Calculated properties

DFT (r2SCAN) predicts that the SrGa(BO<sub>3</sub>)F<sub>2</sub> (11-24) surface in P-62c has a γ<sub>surf</sub> of 0.86 J/m^2.

DFT (r2SCAN) gives the Ca<sub>2</sub>Au<sub>6</sub>Si<sub>3</sub> (11-21) surface in P-62m a γ<sub>surf</sub> of 0.92 J/m^2.

DFT (r2SCAN) predicts that the Y<sub>2</sub>Ni (210) surface in Pnma (NSP calculation) has a γ<sub>surf</sub> of 1.15 J/m^2.

DFT (r2SCAN) gives the (112) surface of TiCuSiAs in P4/nmm a γ<sub>surf</sub> of 1.29 J/m^2.

DFT (r2SCAN) predicts that the MnFe<sub>4</sub> (102) surface in Fmmm has a γ<sub>surf</sub> of 2.24 J/m^2.

DFT (r2SCAN) predicts that the (110) surface of Cu2MgSiSeS3 in Pmn21 has a γ<sub>surf</sub> of 0.34 J/m^2.

r2SCAN+rVV10 predicts that the (221) surface of InBi in Fm-3m has a γ<sub>surf</sub> of 0.54 J/m^2.

DFT (r2SCAN) gives the Sc<sub>2</sub>GaSn<sub>3</sub> (001) surface in Amm2 a γ<sub>surf</sub> of 0.73 J/m^2.

r2SCAN+rVV10 predicts that the Mg<sub>3</sub>MnSe<sub>4</sub> (100) surface in P-43m has a γ<sub>surf</sub> of 0.92 J/m^2.

DFT (r2SCAN) predicts that the (102) surface of Cu2S in P43212 has a γ<sub>surf</sub> of 0.37 J/m^2.

DFT (r2SCAN) predicts that the (10-10) surface of HfRuGa in P-62m has a γ<sub>surf</sub> of 2.33 J/m^2.

DFT (r2SCAN) predicts that the YRh<sub>3</sub> (10-10) surface in P6<sub>3</sub>/mmc has a γ<sub>surf</sub> of 1.95 J/m^2.